Calculated properties

| Crystal | Case | Method | Remark | Harmonic wavenumber ν̃ of the highest-frequency guest mode in a rigid glass matrix [cm^-1] | 2nd highest harmonic normal-mode frequency of the gas species with the glass network fixed [cm^-1] | 3rd highest harmonic eigenfrequency of the guest with the glass immobilised [cm^-1] |
|---|---|---|---|---|---|---|
| amorphous TiSi2O6 | one Kr atom, at one cell's lowest site, centred 3.21 Å from the nearest atom of the undisturbed glass, closest contact Kr to O 3.25 Å, at rest | r2SCAN+rVV10 | a learned potential made the glass | 70 | 50 | 40 |